Calculated properties

| Formula | Symmetry | experiment | Method | Result |
|---|---|---|---|---|
| tetragonal Ba2Fe2OS2F2 | I4/mmm, #139 | - | r2SCAN | theoretical density 5.17 g/cm3; E_hull (compound itself excluded from the hull) 39 meV per atom |
| rhombohedral CsFe4As2 | R-3m, #166 | - | r2SCAN | theoretical density 6.11 g/cm3; E_hull (compound itself excluded from the hull) 59 meV per atom; cohesive energy of the solid 3.81 eV/atom; density of states at the Fermi energy 0.35 per eV per atom |
| monoclinic Mn6Fe7 | Cm, #8 | - | r2SCAN | theoretical density 7.31 g/cm3; cohesive energy of the solid 3.72 eV/atom; density of states at the Fermi energy 0.739 per eV per atom |
| SrAg2Au4 | I4/mmm | - | r2SCAN | theoretical density 12.74 g/cm3; E_hull (compound itself excluded from the hull) 4 meV per atom; cohesive energy of the solid 3.42 eV/atom; density of states at the Fermi energy 0.33 per eV per atom |
| full-Heusler Co2FeGa | - | - | r2SCAN | theoretical density 8.86 g/cm3; E_hull (compound itself excluded from the hull) -14 meV per atom; cohesive energy of the solid 4.49 eV/atom; density of states at the Fermi energy 0.34 per eV per atom |
| zinc-blende CdS | F-43m | density = 4.83 g/cm³ (cubic, 298 K); CdS (P63mc): cohesive energy = 2.85 eV per atom (Born-Haber cycle) | r2SCAN+rVV10 | theoretical density 4.79 g/cm3; E_hull (compound itself excluded from the hull) -393 meV per atom; cohesive energy of the solid 2.99 eV/atom |
| orthorhombic LiU3O8 | Amm2, #38 | - | r2SCAN | theoretical density 8.22 g/cm3; E_hull (compound itself excluded from the hull) 0 meV per atom; cohesive energy of the solid 6.78 eV/atom |
| rhombohedral Bi3AsTe6 | R3m, #160 | - | r2SCAN | theoretical density 7.04 g/cm3; E_hull (compound itself excluded from the hull) 26 meV per atom; cohesive energy of the solid 2.51 eV/atom |
| orthorhombic Li2SrI4 | Cmmm, #65 | - | r2SCAN+rVV10 | theoretical density 4.21 g/cm3; E_hull (compound itself excluded from the hull) 41 meV per atom; cohesive energy of the solid 3.14 eV/atom |
| monoclinic yttrium borate | P2_1/c, #14 | - | r2SCAN+rVV10 | theoretical density 4.17 g/cm3; cohesive energy of the solid 7.23 eV/atom |
| rhombohedral RbScSe2 | R-3m, #166 | - | r2SCAN+rVV10 | theoretical density 4.42 g/cm3; E_hull (compound itself excluded from the hull) -64 meV per atom; cohesive energy of the solid 4.48 eV/atom |
| MnSi2 | I4/mmm | MnSi2 (phase not stated): density = 5.24 g/cm³ (286 K) | r2SCAN | theoretical density 5.28 g/cm3; E_hull (compound itself excluded from the hull) 40 meV per atom; cohesive energy of the solid 4.38 eV/atom; density of states at the Fermi energy 0.17 per eV per atom |
| Lu3P2S | P-3m1 | - | r2SCAN | theoretical density 8.35 g/cm3; E_hull (compound itself excluded from the hull) 15 meV per atom; cohesive energy of the solid 5.74 eV/atom; density of states at the Fermi energy 0.20 per eV per atom |
| tetragonal Hg24Zn7TaSe32 | I-42m, #121 | - | r2SCAN+rVV10 | theoretical density 7.54 g/cm3; E_hull (compound itself excluded from the hull) 63 meV per atom; cohesive energy of the solid 2.29 eV/atom; density of states at the Fermi energy 0.04 per eV per atom |
| orthorhombic Sr2Si5N8 | Pmn2_1, #31 | - | r2SCAN | theoretical density 3.91 g/cm3; E_hull (compound itself excluded from the hull) -48 meV per atom; cohesive energy of the solid 5.73 eV/atom |
| olivine MgMnGeO4 | - | - | r2SCAN+U | theoretical density 4.40 g/cm3; E_hull (compound itself excluded from the hull) 4 meV per atom |